Simulation summary

When SnSi5C4Ge2 (P1) is calculated with r2SCAN+rVV10, the electronic density of states near the Fermi level (within about 0.4 eV) is 0.077 states/eV per atom. We ran r2SCAN meta-GGA on Co2 Ni3 Si10 (Immm, #71) and found that its electronic density of states near the Fermi level (within about 0.4 eV) is 0.145 states/eV per atom. When Li substituting for Cu (site 4 of 4) in Co2NiCu2 (P3m1) (8.33% Li) is calculated with DFT (PBEsol) (remark: doubtful), the electronic density of states near the Fermi level (within about 0.4 eV) is 0.850 states/eV per atom, the near-EF spin polarization is -54.50 % and the cell spin magnetic moment is 22.43 μB. We ran optB86b-vdW on Ti4CN3 (R-3m) and found that its electronic density of states near the Fermi level (within about 0.4 eV) is 0.380 states/eV per atom. We ran optB86b-vdW on Hf2 N6 Ti1 Zr3 (P3m1, #156) and found that its electronic density of states near the Fermi level (within about 0.4 eV) is 0.337 states/eV per atom. We ran DFT (PBE) on Mo1 Ta1 W1 (I4mm, #107) and found that its electronic density of states near the Fermi level (within about 0.4 eV) is 0.450 states/eV per atom. When P substituting for C in TiC (P63/mmc) (1 in 16) is calculated with DFT-LDA, the electronic density of states near the Fermi level (within about 0.4 eV) is 0.197 states/eV per atom. When C6 Nb3 Ta2 W1 (C2/m, #12) is calculated with DFT (PBE), the electronic density of states near the Fermi level (within about 0.4 eV) is 0.359 states/eV per atom. When CuPt-ordered Ga2AsSb (R3m) is calculated with DFT (PBEsol) (remark: doubtful), the electronic density of states near the Fermi level (within about 0.4 eV) is 0.038 states/eV per atom. We ran DFT (PBE) on HfSnSe4 (I41/a) (remark: doubtful) and found that its electronic density of states near the Fermi level (within about 0.4 eV) is 0.266 states/eV per atom. We ran PBE+D3(BJ) on N on the S site (next to 3 Ti) in Mo1 S4 Ti1 (P-6m2, #187) (substituted fraction x = 1/16) (remark: doubtful: the average over energy may be far from the value at the Fermi level itself, and can even change the other way) and found that its electronic density of states near the Fermi level (within about 0.4 eV) is 0.193 states/eV per atom. We ran PBE+SOC on Zr substituting for Sc in rock-salt ScP (Fm-3m) (25% Zr) and found that its electronic density of states near the Fermi level (within about 0.4 eV) is 0.218 states/eV per atom. When Sn on the As site in As2 Pd1 (Pa-3, #205) (substituted fraction x = 1/16) is calculated with DFT (PBE), the electronic density of states near the Fermi level (within about 0.4 eV) is 0.335 states/eV per atom. When Ir1 Nb1 Ta2 (Fm-3m, #225) is calculated with rev-vdW-DF2, the electronic density of states near the Fermi level (within about 0.4 eV) is 0.535 states/eV per atom. We ran DFT (PBEsol) on Zn on the Li site in Ag1 Cl6 Li1 Tc1 (R3, #146) (substituted fraction x = 1/4) (remark: doubtful) and found that its electronic density of states near the Fermi level (within about 0.4 eV) is 0.805 states/eV per atom. We ran DFT-LDA on Ba2ZrTaO6 (Fm-3m) and found that its electronic density of states near the Fermi level (within about 0.4 eV) is 0.180 states/eV per atom, its Hill-averaged shear modulus GH is 103.0 GPa, its Young's modulus E in the Hill approximation is 262.0 GPa, its highest zone-center phonon frequency of the computed cell is 793.0 cm^-1, its energy of mixing ΔE_mix (reference states: BaZrO₃ and BaTaO₃, both in space group Pm-3m) is -10.59 meV per atom and its Poisson's ratio (Voigt–Reuss–Hill average) is 0.272.